We ran r2SCAN+rVV10 on a silver(100) [Fm-3m]/molybdenum phosphide (10-10) [P-6m2] stack and found that its work of separation is 1.85 J m⁻², its d_min (film–substrate) is 2.40 Å and its Φ(Ag) − Φ(MoP) is -1.05 eV.
We ran r2SCAN+rVV10 on a hafnium(0001) [P63/mmc]/Ti3AlC(100) [Pm-3m] stack and found that its work of separation is 3.87 J m⁻², its d_min (film–substrate) is 2.20 Å and its Φ(Hf) − Φ(Ti3AlC) is 0.22 eV.
When a Cu3Au(100) [Pm-3m]/barium oxide (100) [Fm-3m] stack is calculated with r2SCAN+rVV10 (remark: this method failed a lab check: work of separation), the work of separation is 0.97 J m⁻².
We ran r2SCAN+rVV10 on a calcium orthogermanate (010) [Pnma]/zinc sulfide (110) [F-43m] stack and found that its work of separation is 1.13 J m⁻², its d_min (film–substrate) is 1.96 Å and its interfacial dipole shift is -1.80 eV.
When Fm-3m GeTe(100) on F-43m SiGe(110) is calculated with r2SCAN+rVV10, the work of separation is 1.33 J m⁻², the d_min (film–substrate) is 2.39 Å and the interfacial dipole shift is -0.20 eV.
When a LaCuO2(01-12) [R-3m]/AlInAs2(001) [P-4m2] [zincblende (100)] stack is calculated with r2SCAN+rVV10, the work of separation is 0.87 J m⁻², the d_min (film–substrate) is 2.21 Å and the interfacial dipole shift is -1.29 eV.
When a tetrairon nitride (110) [Pm-3m]/cadmium telluride (110) [F-43m] stack is calculated with r2SCAN+rVV10 (remark: this method failed a lab check: work of separation), the work of separation is 1.77 J m⁻².
We ran r2SCAN+rVV10 on P6/mmm LaZn5(10-10) on Amm2 BaTiO3(100) (remark: this method failed a lab check: work of separation) and found that its work of separation is 2.23 J m⁻².
We ran r2SCAN+rVV10 on a titanium hydride (101) [I4/mmm]/Bi2Te2S(0001) [R-3m] stack (remark: this method failed a lab check: work of separation) and found that its work of separation is 0.50 J m⁻².
We ran r2SCAN+rVV10 on a lead sulfide (100) [Fm-3m]/lithium orthoniobate (100) [I-43m] stack and found that its work of separation is 0.49 J m⁻², its d_min (film–substrate) is 2.72 Å and its interfacial dipole shift is -0.22 eV.
We ran r2SCAN+rVV10 on a XeIF7(001) [I4/m]/zirconia(001) [P42/nmc] stack and found that its work of separation is 0.18 J m⁻², its d_min (film–substrate) is 2.64 Å and its interfacial dipole shift is -0.84 eV.
We ran r2SCAN+rVV10 on a LaGa2(10-12) [P6/mmm]/strontium hydride bromide (001) [P4/nmm] stack (remark: this method failed a lab check: work of separation) and found that its work of separation is 0.49 J m⁻².
When P6/mmm HfB2(10-11) on P21/c Pt5Se4(001) is calculated with r2SCAN+rVV10, the work of separation is 1.89 J m⁻², the d_min (film–substrate) is 2.13 Å and the Φ(HfB2) − Φ(Pt5Se4) is -0.98 eV.
We ran r2SCAN+rVV10 on a molybdenum dioxide (10-1) [P21/c]/YRh2(110) [Fd-3m] stack and found that its work of separation is 2.71 J m⁻², its d_min (film–substrate) is 2.12 Å and its Φ(MoO2) − Φ(YRh2) is 2.76 eV.
When a manganese telluride (0001) [P63/mmc]/scandium oxysulfide (0001) [P63/mmc] stack is calculated with r2SCAN+rVV10, the work of separation is 0.20 J m⁻², the d_min (film–substrate) is 3.29 Å and the interfacial dipole shift is -0.19 eV.
When I41/amd BaCu2O2(100) on Cmc21 Zn2PN3(100) is calculated with r2SCAN+rVV10, the work of separation is 1.67 J m⁻², the d_min (film–substrate) is 1.87 Å and the interfacial dipole shift is -1.91 eV.